[DFT-r2SCAN] Na4LiAu3O4 in Cm: high-frequency dielectric constant ε∞ (r2SCAN) = 4.00
[DFT-PBE] Cs5GdO4 in I-4: V/N = 36.1 Å3/atom
[r2SCAN+rVV10] Cs2Co2O5 in Cccm: V/N = 19.3 Å3/atom
[DFT-r2SCAN] Li2Zn2O3 in C2: net spin moment = 0.00 μB/atom
[DFT-r2SCAN] Pt6Ge in P4/mmm, spin polarisation off: V/N = 15.9 Å3/atom
[DFT-r2SCAN] Pr5Ru3Al2 in I2_13: shear elastic modulus = 31 GPa, Young's modulus = 82 GPa
[DFT-r2SCAN] MnMo2O4 in P2: maximum local magnetic moment = 3.88 Bohr magnetons, saturation magnetic polarisation Js = 0.00 T, E(lowest non-FM order) − E(FM) = -416 meV per magnetic atom
[r2SCAN+rVV10] Li2SiTeO6 in P-31c: V/N = 9.7 Å3/atom
[r2SCAN+rVV10] ScSeI in Pmmn: crystal density = 4.51 g/cm^3, cohesive energy = 4.53 eV atom⁻¹
[DFT-r2SCAN] Ca4Gd3I17 in P1 (remark: the magnetic order is undecided): net spin moment = 0.88 μB/atom
[DFT-PBE] MnVCl6 in Fdd2: net spin moment = 0.00 μB/atom
[DFT-r2SCAN] Mg2NbNi3Sb3 in Imm2: net spin moment = 0.00 μB/atom
[DFT-r2SCAN] Mn2CoP2 in P4_2/nmc: crystal density = 5.69 g/cm^3, energy above the convex hull of competing phases = 34 meV atom⁻¹, cohesive energy = 4.16 eV atom⁻¹, total DOS at the Fermi energy = 0.27 per eV per atom
[DFT-PBE] IrSn in P2_1/m: crystal density = 13.08 g/cm^3, energy above the convex hull of competing phases = 33 meV atom⁻¹, cohesive energy = 5.42 eV atom⁻¹, total DOS at the Fermi energy = 0.46 per eV per atom
[DFT-r2SCAN] HfZrIr in I4/mmm: net spin moment = 0.00 μB/atom
[DFT-r2SCAN] TlTaF6 in R-3: computed lowest direct bandgap = 5.50 eV